Computed values

Task: estimate the PBE0-D3(BJ) result for the gas-phase reaction Pt(CO)3(CNMe) → Pt(CO)3 + CNMe (CNMe: methyl isocyanide).
Answer: Pt-C internuclear distance to the outgoing ligand in the undissociated reactant 2.012 angstrom, summed Wiberg-Mayer bond order to the departing ligand 0.51, inverse compliance constant of the breaking bond 172 N/m, QTAIM charge of the leaving ligand in the reactant 0.06 e and non-ZPE-corrected dissociation energy to fragments in their unrelaxed geometries 155 kJ/mol

Q: What does PBE0-D3(BJ) give for the gas-phase reaction Pt(C5Me5)Me3 → Pt(C5Me5)Me2 + Me?
A: The Pt-C internuclear distance to the outgoing ligand in the undissociated reactant is 2.057 angstrom, the summed Wiberg-Mayer bond order to the departing ligand is 0.69, the inverse compliance constant of the breaking bond is 247 N/m, the QTAIM charge of the leaving ligand in the reactant is -0.15 e and the non-ZPE-corrected dissociation energy to fragments in their unrelaxed geometries is 294 kJ/mol.